Computed values

## potassium nitride KN3 (R-3m)
DFT (PBEsol) results
calculated direct band gap: 4.57 eV

## Cu-Au-Be compound Cu3AuBe2 (C222_1)
r2SCAN meta-GGA results
incompressibility: 154 GPa

## Ba3 Lu2 O5 S1 (P4/mmm)
r2SCAN meta-GGA results
incompressibility: 82 GPa

## Ca2SnTe2I2 (R-3m)
DFT (PBE) results
calculated direct band gap: 1.73 eV

## lanthanum europium oxide LaEuO3 (P3m1)
the free ion's multiplets results
effective magnetic moment of the free f ion at 300 K: 3.1 μ_B

## Ce-Ni compound CeNi2 (Fd-3m)
DFT (PBE) results
incompressibility: 121 GPa

## barium manganese oxide BaMn3O4 (Pmn2_1)
PBE+U results
site magnetic moment (max.): 4.04 μ_B
saturation magnetisation μ_0M_s: 0.45 T
energetic preference for ferromagnetism over the lowest-lying alternative ordering: -76 meV per magnetic atom

## rubidium sodium gold oxide RbNa2AuO2 (Pnnm)
HSE06 hybrid DFT results
calculated direct band gap: 3.48 eV